Simulation summary

Crystal  Symmetry  Case  Method  Redness a* less yellowness b*
Al₁₆Pt₇Li₆  R3̄m  -  DFT (r2SCAN)  -1
BaRh2B2  I4/mmm  wavelength: 633, thickness: 10  DFT (PBEsol)  -3
Zn₁₅Cu₈Li₆  R3̄m  -  DFT (r2SCAN)  -17
Li6Co7Al16  Fm-3m  -  DFT (r2SCAN)  13
SnAu₂Li₂  R3̄m  wavelength: 633, thickness: 10  DFT (PBEsol)  -8
ThCr2Si2-type Co₂ScSi₂  -  -  DFT (r2SCAN)  6
Mo₆BaS₈ Chevrel phase  -  wavelength: 633, thickness: 10  DFT (PBEsol)  7
YBC  Cmcm  -  DFT (r2SCAN)  -15
SnPt₂Li₂  P3m1  -  DFT (r2SCAN)  -7
MgCuS₄  P2₁/c  -  DFT (r2SCAN)  8
LiCa3Al8  P-4m2  -  DFT (r2SCAN)  9
Sn₂Pd₂Mg  P3̄m1  wavelength: 633, thickness: 10  DFT (PBEsol)  -6
ScCoP  Pnma  -  DFT (r2SCAN)  -5
InWO3  Pm-3m  wavelength: 633, thickness: 10  DFT (PBEsol)  -4